Simulation summary

β-cobalt aluminide, +2% biaxial strain parallel to (111) by AM05 => atomic volume 11.6 A^3/atom
rock-salt barium oxide (space group Fm-3m, cubic) by evGW0@PBEsol => calculated minimum direct band gap 3.544 eV [experimental value: smallest direct gap 3.98 eV (NaCl type, single crystal, 2 K, direct gap at X point)]
ordered In0.4Al0.6As (space group Imm2, orthorhombic) by PBEsol => B0 65 GPa
Hf6Nb2VIn3 (space group Cmmm, orthorhombic) by PET-OMat-S (machine-learned potential) (remark: without LO-TO splitting) => top zone-centre optical mode 180 1/cm
Mg2Zn3S4Te (space group R3m), +0.75% biaxial strain in the (0001) plane by mBEEF => calculated Eg 0.99 eV
Mn2Ge (space group P6_3/mmc, hexagonal), ε_biax = +1% in the (0001) plane, all other strains zero by OFR2 => magnetic moment 1.50 μ_B/atom
ZrV2S3Se3 (space group P3m1, trigonal) by r²SCAN+SOC => magnetic moment 0.23 μ_B/atom
ordered In0.5Ga0.5S0.5Se0.5 (space group P6_3mc, hexagonal) by r²SCAN+D3(BJ) => E_form -0.68 eV per atom
stannite Cu2ZnSiTe4 by DD-r²SCANH => calculated Eg 0.95 eV [experimental value: band gap 1.47 eV (stannite, 300 K, direct)]
BaCaSr2Au8 (space group C2/m) by PBEsol (remark: doubtful: the cell and its end members may not have kept one structure) => ΔE_mix vs. Immm BaSrAu4 and Immm CaSrAu4 9.482 meV atom⁻¹
GaAsO3 (space group R3m, rhombohedral) by PBEsol => electron effective mass m* 0.36 m_e
Ti4PAsBiSb (space group P2/m, monoclinic), +3% biaxial strain parallel to (001) by HISS+SOC => calculated Eg 0.00 eV
Mo2AlRh (space group Pmm2, orthorhombic) by mBEEF => DOS within ~0.2 eV of EF 0.573 states/eV per atom, average Fermi velocity 3.807 10⁵ m/s
NaCl-type sodium hydride by PET-OMAD-S (machine-learned potential) => longitudinal sound speed in the polycrystalline material 5.680 km/s, transverse wave speed cT in a polycrystalline solid 3.551 km/s, Debye temperature ΘD from the average sound velocity 485.8 K
CaRhNi (space group Imma, orthorhombic) by HSE06 => DOS within ~0.2 eV of EF 0.497 states/eV per atom
Ge2Te3 (space group P-31m) by HSE06 (remark: doubtful: it includes the strain energy of another functional's geometry) => E_form -0.03 eV per atom
Hf4AsGeN2 (space group P-6m2) by HSE06 (remark: doubtful: it includes the strain energy of another functional's geometry) => E_form -1.23 eV per atom
ordered NaCaAs0.5P0.5 (space group P-4m2, tetragonal) by PET-OMat-S (machine-learned potential) => E_form -0.84 eV per atom
NbMo7 (space group Im-3m, cubic) by MACE-MPA-0 (machine-learned potential) => lowest optical-branch frequency at the BZ center (negative for an imaginary mode) 151.8 1/cm
La2Ga2O2Se3S (space group Pmc2_1, orthorhombic) by r2SCAN => D_calc 5.954 g/cc, average nearest-neighbor distance ⟨dNN⟩ 2.200 Å, lattice constant a 5.650 Å, lattice constant b 6.000 Å, c 11.82 Å, mean shortest distance from S to any other atom 2.251 Å
TaCuZn2 (space group P4/mmm, tetragonal) by HSE06 => lowest optical-branch frequency at the BZ center (negative for an imaginary mode) 110.8 1/cm
Ba2TlInBr5Cl (space group P1), on the lattice of Sr2TlInBr5Cl by r2SCAN => average nearest-neighbor distance ⟨dNN⟩ 3.095 Å, average distance from the Ba site to its 6 nearest neighbors 3.140 Å
Cu2ZnSiS2Se2 (space group Fmm2, orthorhombic), -1% biaxial strain parallel to (001) by r2SCAN => atomic volume 19.3 A^3/atom
ordered LaZn0.5Cd1.5 (space group P-6m2, hexagonal) by HSE06 => calculated Eg 0.00 eV